Relaxed structures from a DFT study of these cases:
- bulk wurtzite Zn0.67Mg0.33O; ordered alloy with zigzag chains of the rarer cation, stress-free
- bulk CsCl-type RhAl; stress-free
- a shorted capacitor of wurtzite Zn0.67Mg0.33O (0001) between Al-ended RhAl(001) electrodes; 8 cation planes thick, ordered alloy with zigzag chains of the rarer cation, CsCl-type RhAl strained to fit the film, single domain

They can include metastable forms, forms that only their symmetry keeps from distorting, and reference structures, such as a clean host or a free molecule. Many lattices were held, and may come from another functional. Learned potentials proposed many of the starting structures, and made any amorphous part.

A periodic stack of film and electrode (40 Al, 24 Mg, 72 O, 30 Rh and 48 Zn atoms), relaxed in r2SCAN+rVV10 with its third lattice vector free:
214
Lattice="5.6074 0 0 -2.8037 14.5735 0 1.7054 7.1452 32.678" pbc="T T T"
Zn 0.11 5.985 0.021
Zn 2.779 2.172 0.076
Mg -0.024 9.072 0.054
O -0.019 12.944 1.824
O 0.033 3.198 1.873
O 2.86 4.949 1.914
O 0.019 6.373 1.93
O 2.811 8.146 1.865
O 0.011 9.579 1.941
O 2.802 11.315 1.866
O 2.826 14.563 1.875
O 2.822 1.707 1.954
Zn -0.917 11.272 2.474
Zn 1.86 12.941 2.489
Mg -0.905 14.599 2.497
Zn 4.702 1.59 2.57
Zn 1.879 3.34 2.584
Mg 4.693 4.774 2.606
Zn 1.883 6.541 2.59
Zn -0.965 7.987 2.613
Mg 1.87 9.73 2.566
O 4.675 1.601 4.523
O 1.863 3.27 4.535
O 1.863 6.484 4.54
O 1.85 9.714 4.518
O -0.935 11.308 4.455
O 1.858 12.954 4.461
O -0.95 14.576 4.463
O 4.652 4.833 4.552
O -0.952 8.068 4.554
Zn 2.789 1.617 5.131
Mg -0.019 9.703 5.137
Zn 2.802 11.347 5.114
Zn -0.018 12.943 5.095
Mg 2.796 14.55 5.126
Zn -0.006 3.211 5.184
Mg 2.788 4.871 5.186
Zn -0.007 6.453 5.187
Zn 2.781 8.108 5.189
O 2.814 1.614 7.104
O 5.621 3.234 7.144
O 2.825 4.859 7.138
O 2.807 8.108 7.15
O 0.02 9.712 7.104
O 2.811 11.337 7.09
O 0.005 12.967 7.072
O 2.829 14.572 7.086
O 0.014 6.466 7.151
Mg 1.881 9.734 7.74
Zn -0.919 11.344 7.706
Zn 1.874 12.964 7.712
Mg -0.921 14.576 7.727
Zn 1.881 16.178 7.744
Zn 1.889 3.23 7.76
Mg 4.69 4.847 7.751
Zn 1.891 6.476 7.774
Zn 4.686 8.097 7.751
O 1.881 3.235 9.734
O 4.661 4.847 9.707
O 1.888 6.459 9.747
O 4.676 8.102 9.732
O 1.868 9.711 9.711
O -0.918 11.336 9.681
O 1.877 12.972 9.689
O -0.948 14.574 9.687
O 1.877 16.174 9.723
Zn 5.607 3.234 10.333
Zn -0.001 6.459 10.31
Mg -0.002 9.725 10.313
Zn 2.814 11.349 10.286
Zn 0.001 12.965 10.308
Zn 0.002 16.173 10.342
Mg 2.814 4.839 10.364
Zn 2.803 8.089 10.351
Mg 2.812 14.568 10.354
O 5.618 3.278 12.306
O 2.854 4.853 12.328
O 0.012 6.456 12.284
O 0.035 9.738 12.273
O 2.84 11.347 12.261
O 0.028 12.987 12.28
O 2.862 14.581 12.324
O 0.012 16.169 12.32
O 2.81 8.092 12.357
Zn 1.885 3.229 12.912
Zn 1.858 6.429 12.912
Zn 4.741 8.096 12.855
Mg 1.895 9.758 12.865
Zn -0.901 11.37 12.889
Zn 1.894 12.954 12.899
Zn 1.901 16.214 12.894
Mg 4.704 4.878 12.996
Mg -0.892 14.562 12.997
O 4.704 8.116 14.838
O 1.901 9.723 14.849
O 1.857 3.264 14.873
O 1.813 6.459 14.924
O 4.724 11.36 14.853
O 1.893 12.926 14.862
O 1.876 16.234 14.86
O 4.667 4.924 14.971
O -0.944 14.541 14.995
Zn 2.82 8.06 15.087
Mg 0.022 9.739 15.464
Zn 2.881 11.331 15.508
Mg 2.737 14.594 15.46
Zn 0.014 16.247 15.49
Mg 2.773 4.859 15.566
Zn 2.81 17.838 15.56
Zn 0.043 12.896 15.678
Zn 5.578 6.508 15.768
O 0.059 9.679 17.387
O 2.698 14.533 17.449
O 0.005 16.142 17.437
O 2.731 4.706 17.498
O 2.903 11.335 17.49
O 2.788 17.78 17.516
Zn 1.558 12.897 17.659
Mg -0.965 14.481 17.732
Zn 5.36 7.731 17.862
Zn 1.83 16.176 18.235
Mg 4.536 4.694 18.277
Mg 1.722 10.022 18.328
Zn -0.975 17.6 18.394
Zn 4.667 11.072 18.475
Zn 1.672 5.774 18.72
O 1.86 8.421 19.458
O 4.693 8.306 19.586
O 4.709 14.201 19.613
Al 3.261 8.337 20.647
Al 0.49 8.387 20.72
Al 0.427 11.341 20.825
Al 0.394 14.258 20.841
Al 3.417 14.25 20.84
Al 3.402 17.225 20.809
Al 0.454 17.256 20.762
Al 3.288 5.471 20.945
Al 6.107 5.48 20.926
Al 3.382 11.31 20.896
Rh 1.91 15.719 22.114
Rh 1.904 12.819 22.189
Rh 1.902 9.878 22.332
Rh 1.902 6.987 22.435
Rh 1.915 18.58 22.432
Rh 4.708 6.946 22.453
Rh 4.714 9.848 22.47
Rh 4.715 12.786 22.517
Rh -0.889 15.739 22.481
Rh -0.897 18.624 22.536
Al 0.551 14.27 23.946
Al 3.268 14.272 23.938
Al 3.316 5.513 24.001
Al 6.1 5.515 24.002
Al 3.295 8.434 23.976
Al 6.122 8.43 23.985
Al 0.534 11.337 23.953
Al 3.28 11.34 23.954
Al 0.538 17.117 23.989
Al 3.277 17.112 23.991
Rh 1.903 6.975 25.579
Rh 4.702 6.965 25.583
Rh 1.91 9.896 25.57
Rh 4.713 9.884 25.573
Rh 1.912 12.802 25.555
Rh 4.716 12.793 25.559
Rh 1.908 15.685 25.607
Rh 4.712 15.69 25.574
Rh -0.9 18.616 25.576
Rh 1.902 18.601 25.572
Al 3.302 8.43 27.103
Al 6.114 8.427 27.096
Al 0.516 11.353 27.096
Al 3.315 11.354 27.099
Al 0.515 14.236 27.118
Al 3.317 14.237 27.112
Al 0.499 17.146 27.11
Al 3.31 17.148 27.103
Al 0.497 20.075 27.104
Al 3.297 20.076 27.088
Rh 1.886 6.958 28.71
Rh 4.705 6.964 28.688
Rh 1.909 9.886 28.711
Rh 4.717 9.881 28.688
Rh 1.936 12.795 28.749
Rh 4.738 12.783 28.733
Rh 1.912 15.706 28.744
Rh 4.707 15.697 28.713
Rh 1.902 18.62 28.692
Rh 4.689 18.625 28.69
Al 3.278 8.362 30.168
Al 6.077 8.468 30.157
Al 3.352 11.252 30.192
Al 6.159 11.388 30.189
Al 3.336 14.196 30.193
Al 0.528 14.32 30.201
Al 3.282 17.14 30.181
Al 0.466 17.22 30.162
Al 0.505 20.071 30.189
Al 3.288 20.076 30.193
O 3.07 8.298 31.933
O 6.098 8.633 31.949
O 0.277 17.242 31.932
O 3.495 11.025 31.986
O 6.298 11.64 31.983
O 3.448 13.969 31.992
O 0.6 14.541 32.003
O 3.273 16.998 31.966
O 3.394 20.092 31.995
Zn 1.813 10.049 32.605
Zn 4.58 15.603 32.593
Zn 4.567 18.574 32.584
Zn 1.415 20.021 32.558
Mg 4.444 21.682 32.602
Mg 4.635 12.478 32.669
